Simulation summary

TiSi3O8 (Fmm2) (with the lattice vectors of GeSi3O8) was studied in DFT-PBEsol (remark: doubtful), where its electron effective mass equals 3.86 mₑ. Within GW (G0W0@PBE), ordered Ga0.25Al0.75As (Amm2) is found to have a calculated smallest direct gap of 1.929 eV. When Ga0.25Al0.75As (alloy, F-43m) is measured, the smallest direct gap is 2.42 eV (300 K, Schottky barrier photoresponse). Hf2SnSiO8 (I-4m2) was studied in DFT (LDA), where its electron effective mass equals 0.56 mₑ. Within DFT-PBE, YScAl2O6 (yttrium scandium aluminum oxide) (P-3m1) (ε_biax = +1% in the (10-10) plane) is found to have a c-axis length of 11.68 angstrom, a density ρ of 4.128 g/cc, an average nearest-neighbor distance of 1.944 angstrom, a shortest Al nearest-neighbour distance of 1.860 angstrom, a longest Al bond length in the first coordination shell of 1.945 angstrom and a strain component in the direction normal to (10-10) of -0.954 %. Within DFT-PBE, WO3 (P-421m) (+2% biaxial strain in the (001) plane) is found to have a unit cell dimension a of 7.799 angstrom, a c-axis length of 3.800 angstrom, a density ρ of 6.662 g/cc, an average nearest-neighbor distance of 1.817 angstrom, a shortest W nearest-neighbour distance of 1.800 angstrom and a longest W bond length in the first coordination shell of 2.115 angstrom. In experiments on unstrained WO3 (P21/c), the density is 7.16 g/cm³. Within rev-vdW-DF2, SbMnSe3 (C2/m) is found to have a maximum site-projected spin moment of 2.731 Bohr magnetons. Within SCAN, cubic K3Sb is found to have a lowest ω_opt(Γ) (< 0 if imaginary) of 59.27 1/cm. A 2D form of PtSe2 (platinum selenide) was studied in DFT (r2SCAN), where its ionisation energy equals 6.03 eV. Within PET-OMAD-S (machine-learned potential), the Pt-Zn-Ga compound Pt4Zn3Ga3 (P2/m) is found to have a VRH shear modulus G of 42.70 GPa and a VRH Young's modulus of 116.5 GPa. Within PET-OMAD-S (machine-learned potential), Sc2TaNbSe6 (scandium tantalum niobium selenide) (R3) (2 GPa) is found to have a V/N of 20.9 Å^3/atom. Li8GeO6 (R-3) (ε_biax = +0.8% in the (0001) plane) was studied in hybrid DFT (HSE06), where its calculated smallest direct gap equals 5.932 eV. Ni was studied in DFT-PBE, where its net magnetization equals 0.59 μB per atom. Experimentally, it has a saturation moment per atom of 0.604 μB (fcc).